## ordered HfTe₀.₇₅Se₁.₂₅ (Pm, No. 6), temperature: 300, bands: hse06, doping: 20
Boltzmann transport with scattering in proportion to the density of states (r2SCAN's bands fitted to HSE06's, with spin-orbit coupling) results
Seebeck coefficient α with DOS-proportional scattering at an n-type carrier density of 10²⁰ cm⁻³ and 300 K: -24 uV/K
S (p = 10²⁰ cm⁻³, T = 300 K, τ⁻¹ ∝ DOS): 42 uV/K